Computed values

| Compound | Symmetry | Method | E_g (QSGW with vertex corrections) [eV] | Minimum direct band gap from QSGW with vertex corrections [eV] | measured |
|---|---|---|---|---|---|
| Mg5Zn7O12 | Pm | QSGW with the vertex | 5.49 | 5.49 | - |
| BaAg2SiSe4 | I222 | QSGW with the vertex | 1.69 | 2.07 | BaAg2SiSe4 (tetragonal, I-42m): band gap = 1.83 eV |